First-principles data

gas-phase dissociative electron attachment e⁻ + MoO(Me-amd)2 → MoO(Me-amd)⁻ + Me-amd, Me-amd: N,N'-dimethylacetamidinato | PBE0-D3(BJ)//ωB97X-D3(BJ) (remark: not checked against measurements; a ground state's spin is unsure) | 0 K thermochemical threshold energy: 4.26 eV
gas-phase DI channel e⁻ + MgBr(OH) → 2e⁻ + Mg(OH)⁺ + Br | r2SCAN-D4//ωB97X-D3(BJ) (remark: not checked against measurements) | 0 K thermochemical threshold energy: 11.63 eV
the gas-phase dissociative ionization e⁻ + RhO3 → RhO2 + O⁺ + 2 e⁻ | r2SCAN-D4//ωB97X-D3(BJ) (remark: not checked against measurements; the double hybrid and the other functionals disagree) | 0 K thermochemical threshold energy: 17.42 eV
the gas-phase dissociative electron attachment e⁻ + ZnEt(NMe2) → ZnEt⁻ + NMe2 | B2GP-PLYP-D3(BJ)//ωB97X-D3(BJ) (remark: not checked against measurements) | 0 K thermochemical threshold energy: 2.20 eV
gas-phase dissociative electron attachment e⁻ + Ta(NtBu)(NEt2)2 → Ta(NtBu)(NEt2) + NEt2⁻ | ωB97M-V//ωB97X-D3(BJ) (remark: not checked against measurements) | 0 K thermochemical threshold energy: 3.30 eV
the gas-phase ion-pair formation e⁻ + Hf(CH2tBu)Cl3 → Hf(CH2tBu)Cl2⁺ (rearranged) + Cl⁻ + e⁻ | r2SCAN-D4//ωB97X-D3(BJ) (remark: not checked against measurements) | 0 K thermochemical threshold energy: 7.91 eV
gas-phase dissociative electron attachment e⁻ + InMe2(OH) → InMe(OH)⁻ + CH3 | r2SCAN-D4//ωB97X-D3(BJ) (remark: not checked against measurements) | 0 K thermochemical threshold energy: 0.79 eV
EI fragmentation Mo(CO)3 + e⁻ → [CO]⁺ + Mo(CO)2 + 2e⁻ (gas phase) | B2GP-PLYP-D3(BJ)//ωB97X-D3(BJ) (remark: not checked against measurements; a ground state's spin is unsure) | 0 K thermochemical threshold energy: 16.79 eV
the gas-phase dissociative ionization e⁻ + Ge(NH2)4 → Ge(NH2)3⁺ + NH2 + 2 e⁻ | CCSD(T)//ωB97X-D3(BJ) (remark: not checked against measurements) | 0 K thermochemical threshold energy: 9.88 eV
fragmentation of gaseous MoO$_{2}$Cl(NH$_{2}$) into MoO$_{2}$Cl and NH$_{2}$⁻ upon electron capture | r2SCAN-D4//ωB97X-D3(BJ) (remark: not checked against measurements) | 0 K thermochemical threshold energy: 3.39 eV
the gas-phase dissociative ionization e⁻ + Ni(CO)2(OH2) → Ni(CO)2 + H2O⁺ + 2 e⁻ | CCSD(T)//ωB97X-D3(BJ) (remark: not checked against measurements; some of this molecule's thresholds have a large triples correction) | 0 K thermochemical threshold energy: 13.19 eV
the gas-phase dissociative ionization e⁻ + C2H5 → CH3 + CH2⁺ + 2 e⁻, parent molecule: ethyl radical | ωB97M-V//ωB97X-D3(BJ) (remark: not checked against measurements) | 0 K thermochemical threshold energy: 14.56 eV